DFT results

| Crystal | Space group | Method | Result |
|---|---|---|---|
| LaCu4Al | Cmmm | DFT-r2SCAN | average Bader charge of La 1.43 e; average Bader charge of Cu -0.62 e; average Bader charge of Al 1.04 e |
| La5Pd2Ge | I4/mcm | DFT-r2SCAN | average Bader charge of La 1.07 e; average Bader charge of Pd -1.70 e; average Bader charge of Ge -1.96 e |
| LuAlB4 | Pbam | DFT-r2SCAN | average Bader charge of Lu 1.70 e; average Bader charge of Al 2.23 e; average Bader charge of B -0.98 e |
| Nd3Rh4Ge13 | Pm-3n, No. 223 | DFT-r2SCAN | average Bader charge of Nd 1.57 e; average Bader charge of Rh -0.81 e; average Bader charge of Ge -0.11 e |
| ordered Ba0.5Sr1.5Ga | Pmc2_1, No. 26 | DFT-r2SCAN | average Bader charge of Ba 1.01 e; average Bader charge of Sr 1.17 e; average Bader charge of Ga -2.26 e |
| Sc6Mg5Ag | Cmmm, No. 65 | DFT-r2SCAN | average Bader charge of Sc 1.06 e; average Bader charge of Ag -2.71 e |
| ZrCo6Si4 | P-6m2 | DFT-r2SCAN | average Bader charge of Zr 1.74 e; average Bader charge of Co -0.45 e; average Bader charge of Si 0.24 e |
| Rb3Eu(PO4)2 | P-3m1, No. 164 | DFT-r2SCAN | average Bader charge of Rb 0.88 e; average Bader charge of Eu 2.18 e; average Bader charge of P 3.86 e; average Bader charge of O -1.57 e |
| HoPtAl | Pnma, No. 62 | DFT-r2SCAN | average Bader charge of Ho 1.60 e; average Bader charge of Pt -3.14 e; average Bader charge of Al 1.53 e |
| Tl2Mn2SbSe6 | C2/m, No. 12 | r2SCAN+rVV10 | average Bader charge of Tl 0.55 e; average Bader charge of Mn 1.17 e; average Bader charge of Sb 1.10 e; average Bader charge of Se -0.76 e |
| Ba5ScSe6 | C2/m | r2SCAN+rVV10 | average Bader charge of Ba 1.37 e; average Bader charge of Sc 1.78 e; average Bader charge of Se -1.44 e |
| Fe4Ni3 | P6/mmm, No. 191 | DFT-r2SCAN | average Bader charge of Fe 0.28 e; average Bader charge of Ni -0.37 e |